rVV10 run on C8H12O4 (P-1, #2) (remark: without LO-TO splitting) finished: maximum zone-center phonon frequency (no LO-TO splitting) = 3468 cm⁻¹